First-principles data

Task: estimate the r²SCAN+rVV10//rev-vdW-DF2 result for the reaction Ru(hfac)2(CO)2* + O* → Ru(CF3C(O)CC(CF3)O)(hfac)(CO)2* + OH* on Ru(0001) precovered with 5.0 O per nm² (1.59 nm² cell, hfac: hexafluoroacetylacetonate) (remark: the same calculation in rev-vdW-DF2 missed its lab check on clean surfaces' barriers).
Answer: energy barrier measured from the isolated adsorbed reactants 2.15 eV